DFT results

- Rb3MoO3F3 [R3]: r²SCAN+SOC valence spin splitting 0.00 meV, conduction spin splitting 0.00 meV
- trigonal ScRu₃Ga₂ [No. 164]: r2SCAN electrons per atom (filled shells, Sc 3d) 1.8, band centre from the Fermi level (filled shells, Sc 3d) -2.22 eV, electrons per atom (filled shells, Ru 4d) 7.4, band centre from the Fermi level (filled shells, Ru 4d) -1.91 eV, electrons per atom (filled shells, Ga 4s) 1.0, band centre from the Fermi level (filled shells, Ga 4s) -7.08 eV